Computed values

r²SCAN run on wurtzite GaN, V_Ga-V_N associate, N↑ − N↓ equivalent to 0 μB at q = 0 and 1 μB at q = -1 finished: mass-weighted displacement ΔQ between the charge states (0/-1) = 7.91 amu^½ Å, largest displacement of an atom between the charge states (0/-1) = 0.54 Å
r²SCAN run on α-quartz SiO2 (P3221), P_O center, spin state with total moment 1 μB for defect charge +2 and 2 μB for defect charge +1, metastable form of the defect at charge +2 (remark: it has rearranged away from the named sites; the spin is unsure) finished: mass-weighted displacement ΔQ between the charge states (+2/+1) = 7.96 amu^½ Å, largest displacement of an atom between the charge states (+2/+1) = 0.65 Å
HSE run on monoclinic hafnium oxide (P21/c), Tc replacing Hf, total magnetic moment 2 μB for q = -1 and 1 μB for q = -2 finished: mass-weighted displacement ΔQ between the charge states (-1/-2) = 1.74 amu^½ Å, largest displacement of an atom between the charge states (-1/-2) = 0.12 Å
DD-r2SCAN run on 4H-SiC, Mn_Si center, Si_h site, net magnetic moment 4 μB when the charge is -1 and 5 μB when it is -2 finished: mass-weighted displacement ΔQ between the charge states (-1/-2) = 0.69 amu^½ Å, largest displacement of an atom between the charge states (-1/-2) = 0.08 Å
HISS run on diamond cubic Si (Fd-3m), Fe_Si center, N↑ − N↓ equivalent to 3 μB at q = +1 and 4 μB at q = 0 (remark: a lower electronic state was found; the spin is unsure) finished: mass-weighted displacement ΔQ between the charge states (+1/0) = 1.19 amu^½ Å, largest displacement of an atom between the charge states (+1/0) = 0.09 Å
r²SCAN run on β-Si3N4, vanadium substitutional on Si, N↑ − N↓ equivalent to 0 μB at q = +1 and 1 μB at q = 0 finished: mass-weighted displacement ΔQ between the charge states (+1/0) = 0.73 amu^½ Å, largest displacement of an atom between the charge states (+1/0) = 0.06 Å
DD-r2SCAN run on corundum (Al2O3), C_i center, spin state with total moment 0 μB for defect charge +2 and 1 μB for defect charge +1, metastable form of the defect at charge +2 (remark: the same atoms are lower as another defect; one charge is never the lowest (negative U)) finished: mass-weighted displacement ΔQ between the charge states (+2/+1) = 3.37 amu^½ Å, largest displacement of an atom between the charge states (+2/+1) = 0.54 Å
HSE run on ZnGaInO4 (P2/m), Rh_Ga center, cation-ordered structure, total magnetic moment 0 μB for q = +2 and 1 μB for q = +1 finished: mass-weighted displacement ΔQ between the charge states (+2/+1) = 2.58 amu^½ Å, largest displacement of an atom between the charge states (+2/+1) = 0.17 Å
HSE run on extra H atom at an interstitial site near the amorphous HfO2/amorphous InGa3Zn2O8 interface, host a-InGa3Zn2O8, depth from interface 1: 4.9 Å, bonded neighbors: 1 O at q = +1, 1 Ga and 1 Zn at q = -1 (remark: one site in one model; one charge is only metastable; a charge may be bound only by the small cell; its depth differs with its charge; this method missed its lab check; includes rebonding) finished: mass-weighted displacement ΔQ between the charge states (+1/0) = 14.3 amu^½ Å
HSE run on interstitial H near the interface of amorphous ZrO2 on amorphous SiO2, 1.3 Å into the amorphous SiO2 from interface 1, bonded to 1 O at charge +1, bonded to 1 Si at charge -1 (remark: one site in one model; a metastable level; the H stays a proton, with its electrons on the stack's own atoms; its depth differs with its charge; this method missed its lab check; includes rebonding) finished: mass-weighted displacement ΔQ between the charge states (0/-1) = 4.6 amu^½ Å
r²SCAN run on w-AlN, Cd_Al center, N↑ − N↓ equivalent to 2 μB at q = +1 and 1 μB at q = 0 finished: mass-weighted displacement ΔQ between the charge states (+1/0) = 0.87 amu^½ Å, largest displacement of an atom between the charge states (+1/0) = 0.06 Å